formula	symmetry	case	method	surface energy σ [J m-2]
L12 PtCu$_{3}$	-	(111) face, film 6.5 angstroms in thickness	DFT-r2SCAN	1.64
trigonal AgCuZn$_{3}$	P3m1	(11$\bar{2}$0) face, film 4.2 angstroms in thickness	PET-OMAD-S (machine-learned potential)	1.03